Calculated properties

monoclinic WMo [P2<sub>1</sub>/m] | GGA-PBE | minimum interatomic distance: 2.743 Å
In3Sn2 [C2/m] | GGA-PBE | minimum interatomic distance: 3.319 Å
monoclinic Pt<sub>2</sub>GeSi [P2<sub>1</sub>] | GGA-PBEsol | minimum interatomic distance: 2.396 Å
monoclinic TiSiN<sub>2</sub>O [Cc] | GGA-PBEsol | minimum interatomic distance: 1.647 Å
monoclinic LuNbO<sub>4</sub> [P2<sub>1</sub>] | GGA-PBE | minimum interatomic distance: 1.909 Å
monoclinic InScO<sub>3</sub> [C2/m] | GGA-PBE | minimum interatomic distance: 2.006 Å
monoclinic HfO2 [P21/c] | GGA-PBEsol | minimum interatomic distance: 2.048 Å
monoclinic MgLa<sub>6</sub>In [Cm] | GGA-PBE | minimum interatomic distance: 3.380 Å
NiFe [C2/m] | GGA-PBE | minimum interatomic distance: 2.496 Å
monoclinic TiTaSi<sub>4</sub> [P2/c] | GGA-PBEsol | minimum interatomic distance: 2.494 Å
baddeleyite-type TiO<sub>2</sub> [P2<sub>1</sub>/c] | GGA-PBEsol | minimum interatomic distance: 1.868 Å
monoclinic NbAs<sub>2</sub> [C2/m] | GGA-PBE | minimum interatomic distance: 2.482 Å